DFT results

pristine (010) facet of Pnma NiSi (smallest lattice constant b), surface Si atom (bonded to H, 4 Ni and Si; 0.2 Å above the adsorbate-free surface's top heavy atom) beside reacted PH3 (split into PH2 (on Si) and H (on Si)), adsorption density 0.89 nm⁻² / r2SCAN+rVV10 (remark: the thin slab distorts; the surface is metastable, as it has a lower form; other products may be lower) / bond length Si-H: 1.50 Å / shortest bond length Si-Ni: 2.27 Å / longest bond length Si-Ni: 2.42 Å / bond length Si-Si: 2.49 Å
the reaction cyclo[CH(SiCl)CHCHCHCH]* → (Cp)* + SiCl* on Si-terminated CoSi2(111) / harmonic transition-state theory on RPBE//rev-vdW-DF2 / log10 of the forward rate constant in s⁻¹ (200 °C): 4.3 / log10 of the forward rate constant in s⁻¹ (300 °C): 5.9 / log10 of the forward rate constant in s⁻¹ (400 °C): 7.1 / log10 of the backward rate constant in s⁻¹ (300 °C, per site at unit coverages): 2.9
bare W(110), ordered monolayer of the sulfonic acid C6H6O3S (R-SO3H → RSO3* + ½ H2, R = phenyl) / rev-vdW-DF2 (remark: this kind of calculation missed its lab check) / packing density with the lowest energy per molecule (out of 3.54, 4.04 and 4.72): 4.72 molecules/nm²
a-SiO2 (4.1 OH/nm²), reaction O-H* + HfCp(NMe2)3 → O-Hf(C5H5)(NMe2)2* + HNMe2 (HfCp(NMe2)3 = (cyclopentadienyl)tris(dimethylamido)hafnium) at a full inhibitor layer of (dimethylamino)trimethylsilane (bound by SiMe3(NMe2) + H* → SiC3H9* + C2H7N; 2.8 per nm²), less one molecule per cell,, 1.45 nm² supercell / optB88-vdW//r2SCAN+rVV10 (remark: not checked against measurements; one patch of a glass that a learned potential made; the slab has a lower form) / transition-state energy (relative to the separated reactants): -0.82 eV / activation barrier (from the adsorbed state): 0.21 eV / shift of the transition-state energy by the inhibitor (inhibited less uninhibited surface, each at its best site): 1.09 eV / reaction energy (from the separated reactants to the adsorbed products): -1.24 eV / reaction energy (from the separated reactants to the separated products): -1.19 eV
gas-phase reaction Hf(N(CH3)2)3Cp + cyclo[CH2SiH2CH2SiH2] → Hf(CH2SiH2CH2SiH2N(CH3)2)(N(CH3)2)2Cp, second reactant: a molecular model of a carbosilane ring of two Si; surface modeled: a low-k organosilicate / ωB97X-D3(BJ) / Hf-N distance (broken bond, in the product): 5.11 Å / Hf-N Mayer bond order (broken bond, in the product): 0.00 / Hf-C distance (new bond in the product): 2.26 Å / Hf-C Mayer bond order (new bond in the product): 0.96 / Si-N distance (new bond in the product): 1.72 Å / Si-N Mayer bond order (new bond in the product): 1.10
orthorhombic Ni2Si in Pnma, orthorhombic, substitutional H (H_Ni) in the off-centre configuration, Ni site, Wyckoff 4c, nearest neighbor Si, dNN = 2.32 Å / PBEsol + defect scattering theory (remark: not checked against measurements) / residual resistivity in the dilute limit (averaged over directions): 11.2 μΩ cm per at.%
NHNH* dissociation to NHN* + H* at the (111) surface of platinum / harmonic transition-state theory on RPBE//rev-vdW-DF2 / log10 of the forward rate constant in s⁻¹ (200 °C): 7.8 / log10 of the forward rate constant in s⁻¹ (300 °C): 8.8 / log10 of the forward rate constant in s⁻¹ (400 °C): 9.5 / log10 of the backward rate constant in s⁻¹ (300 °C, per site at unit coverages): 4.2 / log10 of the reaction probability per collision from the gas (300 °C): -3.7
initially clean InP(110) after adsorption of 4.1 F atoms per nm², 1.47 nm² surface cell / r2SCAN+rVV10 (remark: a rebuilt layer, which a real surface needn't reach) / mean Bader charge (added F bonded to 1 P): -0.82 e / mean F-P bond length (added F bonded to 1 P): 1.561 Å
clean TiN (100) facet, reaction Ru(chd)(CO)3 → Ru(chd)(CO)2* + CO* (Ru(chd)(CO)3 = tricarbonyl(1,3-cyclohexadiene)ruthenium) at a full inhibitor layer of acetic acid (bound by AcOH → C2H3O2* + ½ H2; 5.6 per nm²), less one molecule per cell,, 1.78 nm² supercell / optB88-vdW//r2SCAN+rVV10 (remark: not checked against measurements; from a constrained structure, not a true saddle) / transition-state energy (relative to the separated reactants): 0.08 eV / activation barrier (from the adsorbed state): 1.48 eV / shift of the transition-state energy by the inhibitor (inhibited less uninhibited surface, each at its best site): 0.82 eV
amorphous phase of InGaZnO4 (270 K/ps quench), H atom (neighbours Ga at 1.54 Å (which has 3 O); nearest O at 2.70 and 2.80 Å) at an O vacancy holding one H (charge -1; as H on metal; the missing O was bonded to 2 In and 1 Ga; nearest metals In at 1.8 Å, Ga at 2.1 Å, In at 2.4 Å, In at 3.5 Å and Ga at 3.5 Å) / LAK on r2SCAN geometries (remark: such values missed their lab check, which had only other elements; a learned potential made the glass; it may ionize in a larger cell; metals trap two of the electrons, and in HSE06 such forms are almost never as stable as charge +1) / quadrupole coupling C_Q of ²H: 0.083 MHz / field-gradient asymmetry η: 0.01
Ru(0001), with a quarter layer of O in hcp hollows (2×2), C atom (bonded to 3 H and C; one of 3 alike) of intact adsorbed AlEt3, coverage 0.99 per nm² / PBEsol ΔSCF on r2SCAN+rVV10 geometries (remark: its lab check passed, but had no case like this) / core-level C 1s binding energy (from the Fermi level, calibrated to one measured line): 283.83 eV
neutral aqueous hydrolysis of Sc(OH)2(H2O)–OSc(OH)2(H2O) (a cluster mimicking Sc2O3) at the Sc–O bond, +3 explicit H2O, pure H2O, hydrolysis / B3LYP-D4/C-PCM (remark: this method missed its lab check; the metal has fewer neighbors than in many solids, so may react far more easily than its film; the metal may hold too few waters; ωB97M-V's barriers on metals are below measured ones; forms with a further bridge, which can be much lower, were left out) / Gibbs energy rise at 25 °C (between the two points that set ωB97M-V's barrier): 37.9 kJ/mol
bcc Mo Σ3 (111)[1-10] symmetric tilt grain boundary containing Ge solute, area per solute atom of 0.69 nm² / RPBE (remark: only its sign in r2SCAN was checked against measurements) / Rice-Wang change in the work of separation per solute atom (negative if embrittling) (solute left where the cleavage finds it): -0.17 eV
S-site Cl in free-standing 1T-ZrS2 single layer / HSE06 (remark: a shallow level, mostly set by the cell's size; depends on the cell's size; such values missed their lab check) / transition level above valence band (+1/0): 1.81 eV / transition level below conduction band (+1/0): 0.24 eV / transition level relative to the vacuum level (+1/0): -5.30 eV
a-TiO2 (4.1 OH/nm²), HfI4 adsorbed, 1.46 nm² supercell / r2SCAN+rVV10 (remark: not checked against measurements; one patch of a glass that a learned potential made) / molecular adsorption energy (negative if bound): -2.26 eV
gas-phase dissociative ionization e⁻ + SiHEt → SiH⁺ + C2H5 + 2 e⁻ / CCSD(T)//ωB97X-D3(BJ) (remark: not checked against measurements) / thermochemical threshold energy at 0 K: 10.83 eV